crystal & method & remark & result \\
\hline
Σ73 (1 1 12)[1-10] symmetric tilt grain boundary in bcc Ta & r2SCAN & not checked against measurements & separation energy per unit area with respect to the crystal's relaxed free surfaces 4.63 J m⁻²; ideal work of cleavage of the bulk crystal on the GB planes 5.59 J m⁻² \\
Σ7 (321)[-111] symmetric tilt grain boundary in rock-salt MgO & r2SCAN & not checked against measurements & separation energy per unit area with respect to the crystal's relaxed free surfaces 3.03 J m⁻²; ideal work of cleavage of the bulk crystal on the GB planes 5.60 J m⁻² \\
(411) twin boundary in rutile TiO2 & r2SCAN & not checked against measurements; may depend on the cell's size; a lower structure may exist; the boundary is a wide layer & separation energy per unit area with respect to the crystal's relaxed free surfaces 1.09 J m⁻² \\
the (11-23)[1-100] symmetric tilt grain boundary in hcp Zr & r2SCAN & not checked against measurements; r2SCAN puts another bulk phase lower; a lower structure may exist; may depend on the cell's size; the boundary is a wide layer & separation energy per unit area with respect to the crystal's relaxed free surfaces 3.15 J m⁻² \\
asymmetric Σ11 (995)/(-3 -3 13) [1-10] tilt grain boundary in face-centered cubic aluminum & r2SCAN & not checked against measurements; a lower structure may exist & separation energy per unit area with respect to the crystal's relaxed free surfaces 1.65 J m⁻² \\
Σ33 (441)[1-10] symmetric tilt grain boundary in rock-salt TiN & r2SCAN & not checked against measurements & separation energy per unit area with respect to the crystal's relaxed free surfaces 3.74 J m⁻²; ideal work of cleavage of the bulk crystal on the GB planes 6.06 J m⁻² \\
Σ57(774)[1-10] STGB in bcc W & r2SCAN & not checked against measurements & separation energy per unit area with respect to the crystal's relaxed free surfaces 4.88 J m⁻²; ideal work of cleavage of the bulk crystal on the GB planes 7.82 J m⁻² \\
the (311) twin boundary in rutile SnO2 & r2SCAN & not checked against measurements & separation energy per unit area with respect to the crystal's relaxed free surfaces 2.47 J m⁻²; ideal work of cleavage of the bulk crystal on the GB planes 3.50 J m⁻² \\
the Σ11 (110) twist grain boundary in fcc Cu & r2SCAN & not checked against measurements & separation energy per unit area with respect to the crystal's relaxed free surfaces 2.75 J m⁻²; ideal work of cleavage of the bulk crystal on the GB planes 3.70 J m⁻² \\
(42-63) twin boundary of MoP in its WC-type structure & r2SCAN & not checked against measurements & separation energy per unit area with respect to the crystal's relaxed free surfaces 2.89 J m⁻²; ideal work of cleavage of the bulk crystal on the GB planes 4.82 J m⁻² \\
the (31-41) twin boundary in hcp Re & r2SCAN & not checked against measurements & separation energy per unit area with respect to the crystal's relaxed free surfaces 5.35 J m⁻²; ideal work of cleavage of the bulk crystal on the GB planes 6.90 J m⁻² \\
WC(11-23) twin GB (WC prototype) & r2SCAN & not checked against measurements & separation energy per unit area with respect to the crystal's relaxed free surfaces 4.97 J m⁻²; ideal work of cleavage of the bulk crystal on the GB planes 9.04 J m⁻² \\
Σ19 (331)[1-10] symmetric tilt grain boundary in rock-salt TiC & r2SCAN & not checked against measurements & separation energy per unit area with respect to the crystal's relaxed free surfaces 7.02 J m⁻²; ideal work of cleavage of the bulk crystal on the GB planes 9.07 J m⁻² \\
the (31-42) twin boundary in hcp Ti & r2SCAN & not checked against measurements; r2SCAN puts another bulk phase lower; may depend on the cell's size; the boundary is a wide layer & separation energy per unit area with respect to the crystal's relaxed free surfaces 3.39 J m⁻² \\
[1-10] symmetric tilt Σ33(118) GB in body-centred cubic Nb & r2SCAN & not checked against measurements & separation energy per unit area with respect to the crystal's relaxed free surfaces 4.12 J m⁻²; ideal work of cleavage of the bulk crystal on the GB planes 5.08 J m⁻² \\
Σ21 (4-21)[11-2] symmetric tilt grain boundary in rock-salt TaC & r2SCAN & not checked against measurements & separation energy per unit area with respect to the crystal's relaxed free surfaces 3.38 J m⁻²; ideal work of cleavage of the bulk crystal on the GB planes 5.98 J m⁻² \\